| formula | space group | system | method | remark | result |
|---|---|---|---|---|---|
| orthorhombic intermetallic IrNiCu2Al4 | Cmm2 | Ag_{Ir} defect, 1 out of 4 | PBEsol | - | density of states N(E) averaged over approximately EF ± 0.4 eV 0.289 states/eV per atom |
| Ge2Si | Cm | neutral Ge vacancy (site 4 of 8), 72-atom cell, Ge-rich | HSE06 | doubtful: it includes the strain energy of another functional's geometry | E_form 3.33 eV |
| tetragonal silver zinc aluminum selenide AgZn2AlSe4 | I-42m | Ga_{Al} defect, 1 out of 5 | PBEsol | - | theoretical widest band gap in the vicinity of the Fermi level 0.966 eV; theoretical highest occupied to lowest unoccupied eigenvalue gap 0.966 eV |
| tetragonal calcium silver tin sulfide CaAg2SnS4 | I-42m | neutral Ca_{i} defect, calculated in a cell of 32 atoms | r²SCAN | - | theoretical widest band gap in the vicinity of the Fermi level 1.198 eV; theoretical highest occupied to lowest unoccupied eigenvalue gap 1.198 eV |
| orthorhombic magnesium carbodiimide (MgCN2) | Pnma | (0 1 0)-oriented surface, slab thickness = 8.1 Å | r²SCAN | - | E_surf 0.82 J/m2 |
| tetragonal BaCaSrFeO6 | I-4 | - | MS-PBEl | doubtful: it includes the strain energy of another functional's geometry | mixing energy relative to Ba2SrFeO6 and Ca2SrFeO6 in the I4/m structure 22.97 meV per atom |
| cubic thallium manganese bromide Tl2MnBr6 | Fm-3m | - | PBEsol+SOC | - | largest on-site spin moment 2.905 μ_B; magnitude of the largest atomic orbital magnetic moment 0.055 μ_B |
| WCrO4 | Cmmm | (010) surface, 6.7 Å film | HSE03 | not the ground state; doubtful: this k-mesh is coarse for a metal | workfunction 5.09 eV |
| wurtzite magnesium monosulfide (11-20) surface | P6_3mc | slab thickness = 10.1 Å | r²SCAN | - | E_surf 0.65 J/m2 |
| orthorhombic intermetallic Pd3Bi | Pmma | neutral V_{Pd} defect (site 3 of 4), calculated in a cell of 32 atoms | HISS | - | density of states N(E) averaged over approximately EF ± 0.4 eV 0.351 states/eV per atom |
| Au2Ag | Cmcm | - | WC | - | density of states N(E) averaged over approximately EF ± 0.2 eV 0.293 states/eV per atom |
| cubic intermetallic ZrNiCuAl (1 1 0) surface | F-43m | slab thickness = 8.6 Å | vdW-DF-cx | - | density of states N(E) averaged over approximately EF ± 0.2 eV 0.662 states/eV per atom |
| hexagonal barium aluminum silicide Ba5Al5Si | P-6m2 | La_{Ba} defect (5-fold site), 1 out of 15 | SG4 | - | density of states N(E) averaged over approximately EF ± 0.4 eV 0.474 states/eV per atom |
| trigonal CdZn5SeTe5 | P3m1 | Sb_{Se} defect, 1 out of 4 | r²SCAN | doubtful: the moment doesn't fit the electron count, so bands are partly filled on this k-mesh | net spin magnetic moment per cell 0.778 μ_B; largest on-site spin moment 0.183 μ_B |
| orthorhombic SrCdH4F8 | F222 | - | r²SCAN | - | volume 11.3 Å³/atom |
| NiTa2F12 | P-1 | sheet, 2 layers | HSE06 | - | IP 10.32 eV |